Simulation summary

When HgCdSeTe in R3m, no. 160 (+3% biaxial strain in (0001), no Poisson relaxation) is calculated with PET-MAD-S 1.6 (machine-learned potential), the lowest optical phonon at the zone centre (negative if imaginary) is 27.53 cm⁻¹.
We ran r2SCAN on NbP in I41md (-0.5% biaxial strain in the (001) plane) and found that its lowest optical phonon at the zone centre (negative if imaginary) is 181.3 cm⁻¹.
We ran rigid-ion Morse (force field) on SnGeSi₂O₈ in Pm, no. 6 and found that its lowest optical phonon at the zone centre (negative if imaginary) is -99.75 cm⁻¹.
We ran r2SCAN on anatase TiO₂ (+1% (001) biaxial strain) and found that its lowest optical phonon at the zone centre (negative if imaginary) is 116.4 cm⁻¹.
When a sheet of GaIn₃Se₃S (in-plane strain: +0.75%, biaxial) is calculated with PET-OMAD-S (machine-learned potential), the lowest optical phonon at the zone centre (negative if imaginary) is 37.83 cm⁻¹.
We ran PET-OMat-S (machine-learned potential) on Al₆P₅As in P3m1, no. 156 and found that its lowest optical phonon at the zone centre (negative if imaginary) is 55.58 cm⁻¹.
We ran PET-MAD-S 1.6+D3(BJ) (machine-learned potential) on Zn₃HgSe₂Te₂ in Pmm2, no. 25 (uniaxial strain ε = +1.5% along [100]) and found that its lowest optical phonon at the zone centre (negative if imaginary) is 26.91 cm⁻¹.
When anatase-type ZrO₂ (-1.5% (001) biaxial strain) is calculated with PBEsol, the lowest optical phonon at the zone centre (negative if imaginary) is 98.46 cm⁻¹, the mean electronic relative permittivity is 4.462, the long-wavelength refractive index (mean over directions) is 2.112 and the birefringence (extraordinary less ordinary index) is -0.052. In experiments on unstrained ZrO2 (baddeleyite, P21/c), the size of the birefringence is 0.07 (greatest minus least index). In experiments on unstrained ZrO2 (phase not stated), the electronic permittivity is 4.8 (from refractive index squared) and the refractive index is 2.13.
We ran PBE on ZnPbS₂ in P3m1, no. 156 and found that its lowest optical phonon at the zone centre (negative if imaginary) is 34.56 cm⁻¹, its mean electronic relative permittivity is 7.074 and its long-wavelength refractive index (mean over directions) is 2.660.
When 1T-SnSSe (pressure: 1 GPa) is calculated with PBE+D3(BJ), the lowest optical phonon at the zone centre (negative if imaginary) is 147.2 cm⁻¹.
When TiSiO4 in F-43m (at 1.5 GPa) is calculated with PBEsol, the lowest optical phonon at the zone centre (negative if imaginary) is -66.66 cm⁻¹, the mean electronic relative permittivity is 2.589, the long-wavelength refractive index (mean over directions) is 1.609 and the birefringence (extraordinary less ordinary index) is 0.000.
When GaInPSb in R3m, no. 160 (+1.5% (0001) biaxial strain) is calculated with MACE-MPA-0 (machine-learned potential), the lowest optical phonon at the zone centre (negative if imaginary) is 48.20 cm⁻¹.
We ran SevenNet-0 (machine-learned potential) on Sc2GaN3 in P-3m1 and found that its lowest optical phonon at the zone centre (negative if imaginary) is 98.01 cm⁻¹.
We ran r2SCAN on VMoN2 in P-3m1 and found that its lowest optical phonon at the zone centre (negative if imaginary) is 221.8 cm⁻¹.
When Pd3CuSn4 in P-3m1 is calculated with r2SCAN, the lowest optical phonon at the zone centre (negative if imaginary) is 66.60 cm⁻¹.
When PtAgCu4 in Cm is calculated with PET-OMat-S (machine-learned potential), the lowest optical phonon at the zone centre (negative if imaginary) is 102.4 cm⁻¹.
We ran rigid-ion Morse (force field) on Zr₃GeO₈ in R3̄m, no. 166 and found that its lowest optical phonon at the zone centre (negative if imaginary) is -163.2 cm⁻¹.
When Al₂Cr₃WC₂ in P3m1, no. 156 is calculated with PET-OMat-S (machine-learned potential), the lowest optical phonon at the zone centre (negative if imaginary) is 76.05 cm⁻¹.
When LaRu2Cd2B in P4/mmm is calculated with PET-MAD-S 1.6 (machine-learned potential), the lowest optical phonon at the zone centre (negative if imaginary) is 52.72 cm⁻¹.
When Y₂O₂Se in P3̄m1, no. 164 (uniaxial strain ε = -2% along [0001]) is calculated with PBE, the lowest optical phonon at the zone centre (negative if imaginary) is 136.3 cm⁻¹ and the mean electronic relative permittivity is 5.516.
We ran PET-OMAD-S (machine-learned potential) on Nb₄TaCN₄ in P6̄m2, no. 187 and found that its lowest optical phonon at the zone centre (negative if imaginary) is 88.41 cm⁻¹.
We ran PBE on Cd₂Na₄CS₂ in P4/mmm, no. 123 and found that its lowest optical phonon at the zone centre (negative if imaginary) is 33.20 cm⁻¹.
We ran PET-MAD-S 1.6 (machine-learned potential) on GaSc₄YN₆ in Cmmm, no. 65 and found that its lowest optical phonon at the zone centre (negative if imaginary) is -143.8 cm⁻¹.
When ordered Ge₀.₅Sn₀.₅As in R3m, no. 160 is calculated with PET-OMat-S+D3(BJ) (machine-learned potential), the lowest optical phonon at the zone centre (negative if imaginary) is 35.11 cm⁻¹.
When GaYO₃ in R3̄c, no. 167 is calculated with SevenNet-0 (machine-learned potential), the lowest optical phonon at the zone centre (negative if imaginary) is -132.3 cm⁻¹.
We ran GFN1-xTB (tight binding) on SnSi₅ in P3m1, no. 156 and found that its lowest optical phonon at the zone centre (negative if imaginary) is 51.87 cm⁻¹.
When 2H-WSe2 in P63/mmc (+0.8% biaxial strain in the (0001) plane) is calculated with PBE+D3(BJ), the lowest optical phonon at the zone centre (negative if imaginary) is 25.58 cm⁻¹, the mean electronic relative permittivity is 13.13 and the long-wavelength refractive index (mean over directions) is 3.624. Experiment gives unstrained WSe2 (P63/mmc) a refractive index of 4.5.
When Ir₂Sb in Fm3̄m, no. 225 is calculated with PBEsol, the lowest optical phonon at the zone centre (negative if imaginary) is 154.2 cm⁻¹.
We ran PBEsol on Cs₃Cl₂Br in Immm, no. 71 (ε = -3.6% along [100], all other strain components zero) and found that its lowest optical phonon at the zone centre (negative if imaginary) is 38.10 cm⁻¹, its mean electronic relative permittivity is 2.611 and its long-wavelength refractive index (mean over directions) is 1.616.
When ordered Cd₀.₅Zn₀.₅Te in P3m1, no. 156 (uniaxial strain ε = -2% along [112̄0]) is calculated with MACE-MPA-0 (machine-learned potential), the lowest optical phonon at the zone centre (negative if imaginary) is 34.05 cm⁻¹.
We ran r2SCAN on rocksalt SnSb in Fm3̄m, no. 225 (uniaxial strain ε = -0.5% along [001]) and found that its lowest optical phonon at the zone centre (negative if imaginary) is 66.63 cm⁻¹.
When ordered Cd₀.₂₅Zn₀.₇₅O in Amm2, no. 38 is calculated with PBE+D4, the lowest optical phonon at the zone centre (negative if imaginary) is 54.58 cm⁻¹.